Computed values

Crystal & Space group & Case & Theory & Remark & Result \\
\hline
the reaction MoO2Cl2* → MoO2Cl* + Cl* on Si-terminated hexagonal MoSi2(10-11) & - & - & rev-vdW-DF2 & this method missed its lab check & forward barrier E$_a$,fwd, referenced to the adsorbed reactant 0.19 eV; E$_a$,app (from the gas-phase reactant) -3.12 eV \\
initially bare Al(110), after adsorbing 4.4 S per nm² & - & 0.90 nm² cell & r2SCAN+rVV10 & a rebuilt layer, which a real surface needn't reach; this method missed its lab check on level shifts & electron work function 4.26 eV; work function change upon surface modification 0.08 eV \\
TaAl$_3$ intermetallic & I4/mmm & D022 structure, in shear on (010) along [100], other stresses relaxed & DFT (r2SCAN) & - & τ$_{true}$(γ = 1.4%) 2.07 GPa; τ$_{true}$(γ = 3.5%) 5.15 GPa; τ$_{true}$(γ = 7%) 10.1 GPa; τ$_{true}$(γ = 10.5%) 14.6 GPa; τ$_{true}$(γ = 14%) 18.5 GPa; τ$_{true}$(γ = 17.5%) 21.7 GPa \\
magnesium oxide (MgO) & - & C replacing Mg, 1 × 10²⁰ defects per cm³ in the -2 charge state, 2 unpaired spins each, carbon displaced to an interstitial-like position next to its vacated site, excluding scattering by free carriers & r2SCAN + T-matrix and Boltzmann transport & this method missed its lab check on dopants that give free carriers; the defect's scattering is probably a little low; leaves out scattering by the defect's spin or reorientation & LTC at room temperature with the defect modelled solely by changes in interatomic force constants 31.6 W/m-K \\
Br in place of one Rh atom 4.3 Å below the Al/Rh-terminated RhAl(110) surface & - & - & rev-vdW-DF2 & - & height h of Br above the top atoms of the bare surface -3.95 angstrom; distance of Br from the ideal lattice position 0.39 angstrom; distance between Br and the closest Al atom 2.61 angstrom; distance between Br and the closest Rh atom 2.75 angstrom; AIM atomic charge q_Br -0.87 e; maximal displacement magnitude among host atoms 0.30 angstrom \\
bare monoclinic HfO2(-111) & - & ordered monolayer of the thiol C11H22S (R-SH → RS* + H*, R = undec-10-enyl, H* on a surface anion), 2.29 molecules per nm², 1 per cell & rev-vdW-DF2 & this kind of calculation missed its lab check & film thickness from the topmost atom of the uncoated substrate to the topmost atom of the monolayer, ignoring hydrogen 6.3 angstrom \\
the reaction Si3H8* → SiH3SiHSiH3* + H* on Ni/Si-terminated NiSi(010) (axes b < a < c) & - & - & harmonic transition-state theory on RPBE//rev-vdW-DF2 & an adsorbate has partly split; further bonds break past the saddle & log10 of the forward rate constant in s⁻¹ at 200 °C 11.8; log10 of the forward rate constant in s⁻¹ at 300 °C 12.0; log10 of the forward rate constant in s⁻¹ at 400 °C 12.2 \\
gaseous CF2=CFCH=CH2 & - & name: 1,1,2-trifluoro-1,3-butadiene & ωB97M-V//ωB97X-D3(BJ) & not checked against measurements & anion vertical detachment energy 1.15 eV \\
additional lithium atom in the amorphous Ta$_4$N$_5$ matrix & - & starting positions at the largest voids, after relaxation, mean over sites & RPBE on r2SCAN geometries & not checked against measurements; a learned potential made the glass; the glass settled further at some sites & solution energy relative to bulk Li -0.79 eV \\
gaseous AsH(SiMe3) & - & name: hydrido(trimethylsilyl)arsenic & ωB97M-V//ωB97X-D3(BJ) & not checked against measurements & adiabatic ionisation energy to the rearranged cation 7.35 eV \\
gas-phase dissociation Hf(OMe)3(SMe)⁻ → Hf(OMe)2(SMe)⁻ + OCH3 & - & - & ωB97M-V//ωB97X-D3(BJ) & not checked against measurements; the ion is at best metastable; a dipole-bound anion wouldn't show in this basis & energy change on dissociation at 0 K 4.37 eV \\
Si dangling bond (three O back bonds) near the SiO$_2$/Si(001) interface (model 2) & - & 2.6 Å into the amorphous SiO2 from interface 1, total charge 0, reaction: among the atoms of Si• + HCl, a step that breaks H-Cl and Si-H and forms Si-H and Si-Cl & r2SCAN+rVV10 + transition-state theory with a kT/h prefactor & one path at one site in one model; a more direct path may be much lower; not checked against measurements & log10(k$_f$/s⁻¹) with zero-point energy correction at 125 °C -2.1; log10(k$_f$/s⁻¹) with zero-point energy correction at 400 °C 4.3; log10 of the ZPE-corrected reverse rate constant in s⁻¹ at 125 °C 2.3; log10 of the ZPE-corrected reverse rate constant in s⁻¹ at 400 °C 6.9 \\
vacancy-compensated Pr-doped HfO$_2$ (monoclinic, P21/c) with 12.5% Pr on cation sites and 3.12% vacancies on O sites & - & fully relaxed Hf$_{28}$Pr$_4$O$_{62}$ supercell, one special quasi-random structure & r2SCAN+rVV10 & not checked against measurements; 4f levels left out & theoretical bandgap energy (counting any defect levels) 4.2 eV \\
low-density amorphous InGaZnO$_4$ (5.24 g/cm³) & - & Ga atom (bonded to 4 O; 2.55 Å from the defect) at interstitial H (charge -1; as H on metal; nearest metals Ga at 1.6 Å, Ga at 1.8 Å, Ga at 2.6 Å, Zn at 2.7 Å and Zn at 3.4 Å) & DFT (r2SCAN) & such values missed their lab check; a learned potential made the glass; usually not the lowest form at this charge; the sign means little, as η is near 1 & quadrupole interaction constant C_Q of the ⁷¹Ga nucleus 6.1 MHz; quadrupolar asymmetry parameter η$_Q$ 0.92 \\
BaPb$_3$ intermetallic & R$\bar{3}$m & crystal structure from r2SCAN & PBEsol + Boltzmann transport with a constant mean free path & not checked against measurements & orbital contribution to the transverse MR ratio (3-axis avg., B·λ = 100 T·nm) 7.5 %; orbital contribution to the transverse MR ratio (3-axis avg., B·λ = 1000 T·nm) 140 %; orbital Δρ/ρ (B ∥ I, three-axis average, Bℓ = 100 T nm) 3.8 %; orbital Δρ/ρ (B ∥ I, three-axis average, Bℓ = 1000 T nm) 48 % \\
hydroxylated α-Al$_2$O$_3$(0001) slab carrying 15.3 bridging OH groups per square nanometer of surface & - & C atom (bonded to 3 H and N; one of 4 alike) of intact adsorbed Zr(NEtMe)4, adsorbate coverage of 0.73 per nm² & PBEsol ΔSCF on r2SCAN+rVV10 geometries & not checked against measurements & ΔE$_B$(C 1s) relative to C bound to 3 H and N in TEMAZr vapor -1.17 eV \\